InTlNa2O4 (space group P2/m) was studied in DFT (r2SCAN), where its electron effective mass equals 0.29 m_e.

MgFe4P4O16 (space group P1) was studied in r²SCAN+U, where its volume equals 15.0 Å³/atom.

Within r²SCAN+U, CuLi2O2 (space group C2/m) is found to have a mean Bader basin volume (Li) of 2.9 Å³, a mean Bader basin volume (Cu) of 10.8 Å³ and a mean Bader basin volume (O) of 14.5 Å³.

Within DFT (r2SCAN), Zn6CuCa2 (space group P-3m1) is found to have an interband ε2 (3 eV) of 5.1 and an interband ε2 (5 eV) of 4.2.